Calculated properties

With r2SCAN meta-GGA, we obtain for an O atom (neighbours Ga at 1.93 Å (which has 3 O), Ga at 1.96 Å (4 O), Zn at 1.99 Å (4 O), In at 2.26 Å (5 O); 2.81 Å from the defect) at an O vacancy holding one H (charge +1; as H on metal; the missing O was bonded to 1 In, 1 Ga and 2 Zn; nearest metals Ga at 1.7 Å, Zn at 2.1 Å, In at 2.5 Å, Zn at 2.8 Å and Zn at 3.5 Å) in amorphous multicomponent oxide with In, Ga and Zn cations in a mole ratio of 4:2:3 (remark: not checked against measurements; a learned potential made the glass; without the cell's charged background, about 0.2 eV higher per unit of positive charge; with the core hole its sign may differ) an O 1s binding energy shift in the initial-state approximation, relative to the O mean in the pristine film of 0.68 eV and a defect-induced initial-state shift in the O 1s binding energy of the same atom of 0.67 eV.